Simulation summary

| crystal | space group | case | theory | remark | result | lab value |
|---|---|---|---|---|---|---|
| YPdBi | P4/nmm | - | r²SCAN+rVV10 | - | average volume per atom 23.8 Å³/atom | - |
| Pd-Tl-Pb compound PdTlPb | Fmmm | - | DFT (r2SCAN) | - | heat of formation -0.19 eV atom⁻¹ | - |
| BAs, doped with 10^18.8 cm⁻³ Be, grown at 900 °C with anion share 0.5 and 10^−3 bar of hydrogen, annealed at 575 °C | - | - | HSE06 (33% exact exchange in cubic BN) defect energies in mass action | in holes, at the solubility limit | log10 doping limit (cm⁻³) 19.02 | - |
| NH-bridged silicon dimer terminated by H3CO (left) and OCH3 (right) at a strain of +1.5% | - | - | DFT (PBE) | - | combined strain and steric hindrance energy 0.24 eV per dimer; electron removal energy 3.46 eV | - |
| Mg(NH2)2 | I-42d | - | r²SCAN+rVV10 | - | heat of formation -0.60 eV atom⁻¹ | - |
| indium rhodium vanadium oxide (InRhV2O8) | C2/m | - | DFT (r2SCAN) | - | total magnetic moment per atom 0.00 μB per atom | - |
| beryllium aluminum telluride (BeAl2Te4) | I-42m | - | HSE06+D3 | - | total magnetic moment per atom 0.00 μB per atom | - |
| Cu3PS4 | P63mc | - | hybrid DFT (HSE06) | - | calculated energy gap 1.57 eV | - |
| TaO(PO4) | Cmcm | - | hybrid DFT (HSE06) | - | calculated energy gap 4.63 eV | - |
| potassium niobium oxide (KNb2O4) | Pmm2 | - | DFT (r2SCAN) | - | heat of formation -2.59 eV atom⁻¹ | - |
| CsAcRh4As4 | P4/mmm | - | r²SCAN+rVV10 | - | crystal density 8.16 g cm⁻³; E_hull (compound itself excluded from the hull) 52 meV atom⁻¹; cohesive energy 4.84 eV atom⁻¹; density of states at the Fermi level 0.49 per eV per atom | - |
| titanium sulfide (TiS2) | P63mc | - | r²SCAN+D4 | - | crystal density 3.12 g cm⁻³ | TiS2 (P-3m1): density 3.21 g/cm³ (polycrystal) |
| Ac-Pd-Hg compound Ac2Pd2Hg | Cmmm | - | r²SCAN+rVV10 | - | average volume per atom 26.7 Å³/atom | - |
| copper arsenide (Cu2As) | P4/nmm | (1 1 1) face | DFT (PBE) | - | E_vac − E_F 4.80 eV | - |
| silver zinc aluminum selenide (AgZn2AlSe4) | I-42m | - | G0W0@r²SCAN | - | quasi-particle gap from single-shot GW 2.55 eV | - |
| LuGaGeO5 | Pbam | - | hybrid DFT (HSE06) | - | calculated smallest direct gap 5.15 eV | - |